Simulation summary

Q: What does MACE-MPA-0 (machine-learned potential) give for WMoS3Se [Pm] (remark: doubtful: it includes the strain energy of another functional's geometry)?
A: The ΔE_f is -0.8 eV atom⁻¹.

Task: estimate the PET-OMat-S (machine-learned potential) result for NaScZn4As4 [P2/m].
Answer: ΔE_f -0.5 eV atom⁻¹

Q: What does r2SCAN+D3(BJ) give for ordered CsCl0.5Br0.5 [P4/mmm]?
A: The ΔE_f is -2.3 eV atom⁻¹.

Q: What does MACE-MPA-0 (machine-learned potential) give for NbTaAl2Pb4O12 [I4/mmm]?
A: The ΔE_f is -2.3 eV atom⁻¹.

Q: What does DFT-PBE give for CuLi2 [R3m]?
A: The ΔE_f is 0.0 eV atom⁻¹.

Q: What does optB86b-vdW give for Mo4Se5Te3 [P3m1] (remark: doubtful: it includes the strain energy of another functional's geometry)?
A: The ΔE_f is -0.5 eV atom⁻¹.

Q: What does DFT-r2SCAN give for TiNbWN3 [Pm]?
A: The ΔE_f is -1.2 eV atom⁻¹.

Task: estimate the DFT (LDA) result for Sn3SSe5 [P3m1] (remark: doubtful: it includes the strain energy of another functional's geometry).
Answer: ΔE_f -0.3 eV atom⁻¹

Q: What does PBE+D3(BJ) give for Ca3AsTaO7 [I4mm]?
A: The ΔE_f is -2.6 eV atom⁻¹.

Q: What does DFT-PBE give for CoRu [Cmmm] (remark: doubtful: it includes the strain energy of another functional's geometry)?
A: The ΔE_f is 0.4 eV atom⁻¹.

Task: estimate the DFT-PBE result for CoFeB2 [Pmn21] (remark: doubtful: it includes the strain energy of another functional's geometry).
Answer: ΔE_f -0.4 eV atom⁻¹

Q: What does DFT-PBE give for Fe2Pt2Cu3 [I4/mmm]?
A: The ΔE_f is -0.1 eV atom⁻¹.

Task: estimate the rev-vdW-DF2 result for CuW [Pm-3m].
Answer: ΔE_f 0.6 eV atom⁻¹

Q: What does r2SCAN+rVV10 give for SnMoSeTe3 [P3m1] (remark: doubtful: it includes the strain energy of another functional's geometry)?
A: The ΔE_f is -0.1 eV atom⁻¹.

Q: What does DFT-r2SCAN give for ordered Ge0.25Si0.75 [Fmm2] (remark: doubtful: it includes the strain energy of another functional's geometry)?
A: The ΔE_f is 0.1 eV atom⁻¹.

Task: estimate the SevenNet-0 (machine-learned potential) result for AlGa4SbAs4 [R3m].
Answer: ΔE_f -0.3 eV atom⁻¹

As measured, TaN (phase not stated) has a formation enthalpy of -58.2 kcal/mol (298 K).
Q: What does DFT-PBEsol give for δ-TaN?
A: The ΔE_f is -1.1 eV atom⁻¹.

Task: estimate the DFT-PBEsol result for Ga2In2PAs3 [R3m].
Answer: ΔE_f -0.2 eV atom⁻¹

Task: estimate the DFT-PBE result for CuNiRu [P3m1].
Answer: ΔE_f 0.2 eV atom⁻¹

Experiment gives WS2 (P63/mmc) a formation enthalpy of -259.41 kJ/mol (298 K).
Task: estimate the DFT-r2SCAN result for WS2 [P42/mnm].
Answer: ΔE_f -0.5 eV atom⁻¹

Task: estimate the DFT-r2SCAN result for ordered Ga0.25In0.75P [Cm].
Answer: ΔE_f -0.4 eV atom⁻¹

In the lab, SiO2 (P41212) shows a formation enthalpy of -909 kJ/mol (α-cristobalite, 298 K).
Task: estimate the DFT-PBEsol result for α-cristobalite SiO2 [P41212].
Answer: ΔE_f -2.9 eV atom⁻¹

Task: estimate the PET-OMAD-S (machine-learned potential) result for Zn2RhLi [Fm-3m].
Answer: ΔE_f -0.4 eV atom⁻¹

Task: estimate the DFT-r2SCAN result for Bi2CTe [Cm] (remark: doubtful: it includes the strain energy of another functional's geometry).
Answer: ΔE_f 0.8 eV atom⁻¹

Q: What does DFT-PBE give for Mn3Fe3GaSi [R3m] (remark: doubtful)?
A: The ΔE_f is -0.2 eV atom⁻¹.

Task: estimate the DFT-PBE result for W3ReS8 [Pmm2] (remark: doubtful: it includes the strain energy of another functional's geometry).
Answer: ΔE_f -0.7 eV atom⁻¹

Q: What does SevenNet-l3i5 (machine-learned potential) give for VCsBr3 [P63/mmc]?
A: The ΔE_f is -1.3 eV atom⁻¹.

Q: What does MACE-MPA-0 (machine-learned potential) give for Sn7Ge3C2 [P3m1]?
A: The ΔE_f is 0.5 eV atom⁻¹.

Task: estimate the DFT-PBE result for Ge2SeSO6 [Pm] (remark: doubtful: it includes the strain energy of another functional's geometry).
Answer: ΔE_f -0.9 eV atom⁻¹

Q: What does DFT-PBE give for SrBaNBr [R3m]?
A: The ΔE_f is -1.3 eV atom⁻¹.

Q: What does LAK give for a freestanding sheet of ordered GeS0.5Se0.5 (remark: doubtful: it includes the strain energy of another functional's geometry)?
A: The ΔE_f is -0.1 eV atom⁻¹.

Q: What does DFT-r2SCAN give for Mn2SrAs2 [P-3m1] (FM) (remark: doubtful: it includes the strain energy of another functional's geometry)?
A: The ΔE_f is -0.6 eV atom⁻¹.